| formula | symmetry | functional | density of states within about 0.2 eV of the Fermi energy [states/eV per atom] | arithmetic mean of the Voigt and Reuss shear moduli [GPa] | Hill-averaged Young's modulus [GPa] | elastic stiffness c11 [GPa] | elastic stiffness c12 [GPa] | elastic stiffness c13 [GPa] |
|---|---|---|---|---|---|---|---|---|
| Ta2NbWC3 | R3m | PBEsol | 0.353 | 160.0 | 409.4 | 535.8 | 172.3 | 211.1 |